First-principles data

OH-terminated amorphous Al$_{2}$O$_{3}$ (7.2 OH nm⁻²), reaction O-H* + MoOF4 → O-MoOF3* + HF at a full inhibitor layer of acetic acid (bound by AcOH + OH* → C2H3O2* + H2O; 5.4 per nm²), less one molecule per cell,, 1.11 nm² cell, gas at 10 Pa; transition-state theory on HSE06-D3(BJ)//r²SCAN+rVV10 (remark: not checked against measurements; one patch of a glass that a learned potential made; the reference layer relaxed to a lower form; the slab has a lower form; with estimated vibrations); Arrhenius activation energy of the surface reaction starting from the adsorbed state at 400 °C 1.74 eV; log10(k/s⁻¹) from the adsorbed state at 400 °C 0.2; log10 k$_{r}$ (reverse reaction, k$_{r}$ in s⁻¹) at 400 °C 8.5; log10 of the reaction probability at 400 °C -10.2
OH-terminated amorphous SiO$_{2}$ (4.1 OH nm⁻²), reaction O-H* + HfCp(NMe2)3 → O-Hf(C5H5)(NMe2)2* + HNMe2 (HfCp(NMe2)3 = (cyclopentadienyl)tris(dimethylamido)hafnium) at a full inhibitor layer of butyl(dimethylamino)dimethylsilane (bound by SiMe2(nBu)(NMe2) + H* → SiC6H15* + C2H7N; 2.1 per nm²), 1.45 nm² cell, gas at 10 Pa; transition-state theory on HSE06-D3(BJ)//r²SCAN+rVV10 (remark: not checked against measurements; an unconfirmed saddle; one patch of a glass that a learned potential made; the slab has a lower form; with estimated vibrations); Arrhenius activation energy of the surface reaction starting from the adsorbed state at 250 °C 1.00 eV; log10(k/s⁻¹) from the adsorbed state at 250 °C 1.2; log10 of the reaction probability at 250 °C -11.0
bare W(110), reaction [C2H5S]* + HfCl4 → Cl* + [C2H5S]HfCl3 at a full inhibitor layer of diethyl disulfide (bound by Et2S2 → 2 C2H5S*; 2.7 per nm²), 1.48 nm² cell, gas at 10 Pa; transition-state theory on optB88-vdW//r²SCAN+rVV10 (remark: not checked against measurements; from a constrained structure, not a true saddle; with estimated vibrations); Arrhenius activation energy of the surface reaction starting from the adsorbed state at 250 °C 0.77 eV; log10(k/s⁻¹) from the adsorbed state at 250 °C 4.4; log10 k$_{r}$ (reverse reaction, k$_{r}$ in s⁻¹) at 250 °C 8.3; log10 of the reaction probability at 250 °C -7.6
a-Si$_{3}$N$_{4}$ slab terminated by NH$_{2}$ (4.3 nm⁻²) and NH (4.3 nm⁻²), reaction pyrrole → NC4H4* + H* (by N-H scission, opening one of the surface's Si-N bonds), 1.16 nm² cell, gas at 10 Pa; transition-state theory on optB88-vdW//r²SCAN+rVV10 (remark: r2SCAN+rVV10 missed its lab check on sticking probabilities; a lower path may exist; its edge-sharing tetrahedra may be unusually reactive; one patch of a glass that a learned potential made; the slab has a lower form); Arrhenius activation energy of the surface reaction starting from the adsorbed state at 250 °C 1.40 eV; log10(k/s⁻¹) from the adsorbed state at 250 °C -0.8; log10 k$_{r}$ (reverse reaction, k$_{r}$ in s⁻¹) at 250 °C 1.0; log10 of forward reaction events per site per second at 250 °C, disregarding the reverse reaction -5.7
bare Cu(111), reaction RuCp2 → C10H9Ru* + H* (by C-H scission; RuCp2 = bis(cyclopentadienyl)ruthenium) at a full inhibitor layer of butanethiol (bound by BuSH → C4H9S* + ½ H2; 6.1 per nm²), less one molecule per cell,, 1.48 nm² cell, gas at 10 Pa; transition-state theory on rev-vdW-DF2//r²SCAN+rVV10 (remark: not checked against measurements; with estimated vibrations); Arrhenius activation energy of the surface reaction starting from the adsorbed state at 250 °C 2.16 eV; log10(k/s⁻¹) from the adsorbed state at 250 °C -8.1; log10 k$_{r}$ (reverse reaction, k$_{r}$ in s⁻¹) at 250 °C 8.7; log10 of the reaction probability at 250 °C -24.3
bare TiN(100), reaction Ru(tmm)(CO)3 → Ru(tmm)(CO)2* + CO* (Ru(tmm)(CO)3 = tricarbonyl(trimethylenemethane)ruthenium) at a full inhibitor layer of butanethiol (bound by BuSH → C4H9S* + ½ H2; 5.6 per nm²), less one molecule per cell,, 1.78 nm² cell, gas at 10 Pa; transition-state theory on rev-vdW-DF2//r²SCAN+rVV10 (remark: not checked against measurements; a structure isn't fully relaxed; an upper limit; from a constrained structure, not a true saddle; the inhibitors move aside, over an unknown barrier; the reference layer relaxed to a lower form; the true top may be higher; with estimated vibrations); Arrhenius activation energy of the surface reaction starting from the adsorbed state at 250 °C 2.79 eV; log10(k/s⁻¹) from the adsorbed state at 250 °C -15.6; log10 of the reaction probability at 250 °C -30.6
bare Ru(0001), reaction [C4H10O3P]H* + HfCl4 → [C4H10O3P]HfCl3* + HCl at a full inhibitor layer of butylphosphonic acid (bound by BuPO3H2 → PC4H10O3* + ½ H2; 5.7 per nm²), 1.57 nm² cell, gas at 10 Pa; transition-state theory on optB88-vdW//r²SCAN+rVV10 (remark: not checked against measurements; a higher saddle may lie on the way; an unconfirmed saddle; the reference layer relaxed to a lower form; with estimated vibrations); Arrhenius activation energy of the surface reaction starting from the adsorbed state at 250 °C 1.36 eV; log10(k/s⁻¹) from the adsorbed state at 250 °C -1.1; log10 of the reaction probability at 250 °C -15.7
OH-terminated amorphous HfO$_{2}$ (6.7 OH nm⁻²), reaction [C4H9O3P]H* + HfI4 → [C4H9O3P]HfI3* + HI at a full inhibitor layer of butylphosphonic acid (bound by BuPO3H2 + OH* → PC4H10O3* + H2O; 3.3 per nm²), less one molecule per cell,, 1.19 nm² cell, gas at 10 Pa; transition-state theory on HSE06-D3(BJ)//r²SCAN+rVV10 (remark: not checked against measurements; one patch of a glass that a learned potential made; with estimated vibrations); Arrhenius activation energy of the surface reaction starting from the adsorbed state at 250 °C 1.05 eV; log10(k/s⁻¹) from the adsorbed state at 250 °C 3.0; log10 k$_{r}$ (reverse reaction, k$_{r}$ in s⁻¹) at 250 °C -0.8; k$_{B}$ T² d ln k$_{des}$/dT for the gaseous product at 250 °C 0.83 eV; log10 of the desorption rate constant of the gaseous product in s⁻¹ at 250 °C 6.6; log10 of the reaction probability at 250 °C 0.0